Simulation summary

Q: What does PBE+D3(BJ) give for a 2D form of HfSeTe?
A: The E_form is -0.95 eV/atom.

Measurements on MoN (phase not stated) find a formation enthalpy of -70 kJ/mol.
Task: estimate the PBE result for MoN in P6_3/mmc.
Answer: E_form -0.39 eV/atom

Q: What does PBEsol give for Hf2N6NbVZr2 in P3m1 (1 + 1 superlattice) (remark: not the ground state; doubtful: it includes the strain energy of another functional's geometry)?
A: The E_form is -1.69 eV/atom.

Task: estimate the r2SCAN+rVV10 result for a 2D form of Ga2SeTe (remark: doubtful: it includes the strain energy of another functional's geometry).
Answer: E_form -0.46 eV/atom

Task: estimate the PBEsol result for CHfNZr in P-6m2 (4 + 4 superlattice) (remark: doubtful: it includes the strain energy of another functional's geometry).
Answer: E_form -1.34 eV/atom

Task: estimate the LDA result for F4RbY in R-3m.
Answer: E_form -4.09 eV/atom

Q: What does vdW-DF-cx give for AlGaInO6Sc in R3 (2 + 2 superlattice) (remark: doubtful: it includes the strain energy of another functional's geometry)?
A: The E_form is -2.63 eV/atom.

Q: What does PBE give for InLiO in P4/mmm?
A: The E_form is -1.11 eV/atom.

Q: What does PBE give for As2BiGa3 in I-4m2?
A: The E_form is -0.17 eV/atom.

Q: What does MACE-MPA-0 (machine-learned potential) give for a 2D form of BeCSSi (remark: doubtful: it includes the strain energy of another functional's geometry)?
A: The E_form is 0.17 eV/atom.

Q: What does PBEsol give for LiSScSe in P3m1 (4 + 4 superlattice)?
A: The E_form is -1.52 eV/atom.

Task: estimate the PBEsol result for Fe4MnPd2Pt in Pmmm (2 + 2 superlattice).
Answer: E_form 0.04 eV/atom

Task: estimate the optB88-vdW result for MoS4Ta in Cm (remark: doubtful: it includes the strain energy of another functional's geometry).
Answer: E_form -1.14 eV/atom

Task: estimate the PET-OMat-S (machine-learned potential) result for MoWN2 in P3m1 (4 + 4 superlattice).
Answer: E_form -0.39 eV/atom

Experimentally, Na2Se (Fm-3m) has a formation enthalpy of -82 kcal/mol, or -1.19 eV/atom (CaF2 type, 298 K).
Task: estimate the rSCAN result for antifluorite Na2Se in Fm-3m (remark: doubtful: it includes the strain energy of another functional's geometry).
Answer: E_form -1.24 eV/atom

Q: What does PBEsol give for MnP-type PdGe in Pnma?
A: The E_form is -0.52 eV/atom.